Calculated properties

Calculations on the (11-20) surface plane of ordered Sc0.25Al0.75N (space group P3m1) (4.8 Å thick layer) with PBEsol yield a surface energy of 2.0 J/m2.
With r2SCAN+D3(BJ), we obtain for a sheet of SnO2 (space group P63mc) (3 layers) (remark: doubtful) a hole mass (harmonic mean over directions) of 7.132 m_e.
Calculations on Pt substituting for Ni in NbNiSi (space group F-43m) (1 in 8) with SevenNet-l3i5 (machine-learned potential) yield a substitution energy of -0.8 eV.
Calculations on the (110) surface plane of Co3Pd2 (space group I4/mmm) (7.4 Å thick layer) with PBE (remark: doubtful: it includes the strain energy of another functional's geometry) yield a surface energy of 2.0 J/m2.
Calculations on the (10-10) surface plane of In2BiTe3 (space group P-3m1) (7.7 Å thick layer) with MACE-MPA-0 (machine-learned potential) yield a surface energy of 0.2 J/m2.
Calculations on a sheet of SnGeS3 (space group P21/c) (2 layers) with HSE06 yield an electron affinity of 3.6 eV.
Calculations on a neutral sulfur-on-selenium antisite defect (site 2 of 2) in ordered SnS1.5Se0.5 (space group Cm) (supercell of 24 atoms) with HSE06@PBE yield a calculated widest gap near the Fermi level of 1.863 eV and a calculated gap between filled and empty levels of 1.863 eV.
Calculations on Co2Ni (space group P-3m1) with r2SCAN yield a net magnetic moment of 1.4 μB/atom.
With PBEsol, we obtain for the (001) surface of CoAl2 (space group I4/mmm) (12.4 Å film) a calculated band gap of 0.0 eV.
Calculations on a (110) film of ThSiO4 (about 13 Å thick) with HSE06 yield a calculated band gap of 5.9 eV.
With LDA, we obtain for a neutral aluminum-on-indium antisite defect in InAlO3 (space group R32) (supercell of 40 atoms) a mean outward shift of the defect site's first shell of neighbours of -0.170 Å and a largest shift of a host atom of 0.233 Å.
Calculations on a neutral Hf vacancy (next to 6 Se) in HfSSe (space group P-6m2) (24-atom cell, from the pure elements) with PBE+D3(BJ) yield a formation energy of 5.1 eV.
With PBEsol, we obtain for the (100) surface plane of rutile germanium dioxide (4.4 Å thick layer) a calculated band gap of 2.6 eV. In the lab, bulk GeO2 (rutile, P42/mnm) shows a band gap of 4.68 eV.
With PBEsol, we obtain for the (101) surface plane of L10 NiFe (space group P4/mmm) (10.1 Å thick layer) a work function of 5.0 eV.
Calculations on a two-dimensional structure of ordered MoS1.5Te0.25Se0.25 with LDA yield a calculated band gap of 1.5 eV.
Calculations on InI (space group Cmcm) with r2SCAN+D4 yield a calculated smallest direct gap of 1.615 eV.